- P transport along the (202̄1)/[12̄10] symmetric tilt grain boundary in hexagonal close-packed Ru: DFT (PBEsol) (remark: the same calculation in r2SCAN missed its lab check) energy of substitutional P relative to the lowest-energy P configuration there 0.00 eV, relative energy of the substitutional P–vacancy pair on Ru sites, referenced to the most stable P state there 1.49 eV, E(P interstitial or interstitialcy) − E(most stable P state there) 1.49 eV
- bulk diffusion of P in Ir: RPBE (remark: the same calculation in r2SCAN missed its lab check) energy of substitutional P relative to the lowest-energy P configuration there 0.00 eV, relative energy of the substitutional P–vacancy pair on Ir sites, referenced to the most stable P state there 0.66 eV